DFT results

- ZrHfO4 (P21/c): PBE formation enthalpy -3.48 eV atom⁻¹
- NbTaP2O10 (P4mm): r2SCAN formation enthalpy -2.74 eV atom⁻¹